- MgCd4ZnTe6 (space group No. 156), Sb-on-Te substitution (SbTe) (site 5 of 6), 4.17% Sb: MS-PBEl (remark: doubtful: the moment doesn't fit the electron count, so bands are partly filled on this k-mesh) net spin magnetic moment per cell 0.555 μ_B, largest single-site spin moment (m_max) 0.109 μ_B
- (11-20) KLaS2 surface (space group No. 166), 4.2 Å film: PBEsol VBM depth below vacuum 4.7 eV
- Ir2NiCu2Al5 (space group No. 38), Si-on-Al substitution (SiAl) (next to 6 Al, 6 Cu and 2 Ni), 1 in 20: PBEsol D(E) averaged from about 0.4 eV below to about 0.4 eV above EF 0.306 states/eV per atom
- FeNbGe2 (space group P4/nmm): PBEsol D(E) averaged from about 0.2 eV below to about 0.2 eV above EF 0.595 states/eV per atom, near-EF spin polarization -28.84 %, GH 84.40 GPa, Young's modulus (Voigt–Reuss–Hill average) 216.0 GPa, C11 244.0 GPa, C12 155.6 GPa
- Pt5Sn2 (space group No. 123): r²SCAN cell length a 4.022 Å, c-axis lattice parameter 7.597 Å
- Si8Ge3C3Sn2 (space group Pm): optB88-vdW D(E) averaged from about 0.4 eV below to about 0.4 eV above EF 0.122 states/eV per atom
- YScN2 (space group No. 10): RS-DDH calculated widest DOS gap near the Fermi level EF 0.754 eV, calculated E_gap (HOMO-LUMO) 0.754 eV
- TaCr2 (space group No. 227), Re-on-Ta substitution (ReTa), 1 in 8: HSE12s D(E) averaged from about 0.4 eV below to about 0.4 eV above EF 0.704 states/eV per atom
- Hf2Mo2C3 (space group C2/m): PBEsol+DMFT largest long-lived d-shell local moment in the paramagnetic state 0.119 μ_B, maximum instantaneous local moment of a d shell 1.735 μ_B, quasiparticle mass enhancement factor m*/mb 1.077
- TlCuS (space group No. 129), sheet, 1 layer: r2SCAN+rVV10 avg. NN distance rNN 2.610 Å, geometric thickness (center to center of the outermost atoms) 5.765 Å, cell length a 3.810 Å
- TiZrCN (space group No. 160): optB86b-vdW D(E) averaged from about 0.4 eV below to about 0.4 eV above EF 0.307 states/eV per atom
- CaSc2In3 (space group No. 123): PBEsol D(E) averaged from about 0.2 eV below to about 0.2 eV above EF 0.745 states/eV per atom, GH 23.16 GPa, Young's modulus (Voigt–Reuss–Hill average) 61.34 GPa, C11 64.80 GPa, C12 55.00 GPa, C13 54.09 GPa